Calculated properties

1. DyPo in R-3m, +2.4% biaxial strain in the (11-20) plane: DFT (PBEsol) total magnetic moment per atom 0.0 μ_B/atom
2. Al2GaInO6 in Cm: DFT (PBEsol) calculated minimum vertical band gap 2.459 eV
3. Ga7N2As3Sb2 in R3m, at 1 GPa: r2SCAN meta-GGA density of states N(E) averaged over approximately EF ± 0.4 eV 0.120 states/eV per atom
4. UNI in P4/nmm: DFT-LDA maximum local spin moment 1.785 μ_B
5. SrHfS3 in Cmcm: rSCAN (remark: doubtful: it includes the strain energy of another functional's geometry) formation energy from the elements -2.1 eV per atom
6. Al2ClBr5 in Pm: r2SCAN+D3(BJ) calculated minimum vertical band gap 4.619 eV
7. IrCu5 in R32, -1.5% biaxial strain in the (10-10) plane: PET-MAD-S 1.6 (machine-learned potential) atomic volume 12 Å^3/atom
8. ScCd2TaO6 in P4/mmm: MACE-MPA-0 (machine-learned potential) elastic stiffness constant C11 319.8 GPa, elastic stiffness constant C12 90.64 GPa, elastic stiffness constant C13 97.49 GPa, elastic stiffness constant C33 299.6 GPa, elastic stiffness constant C44 -254.9 GPa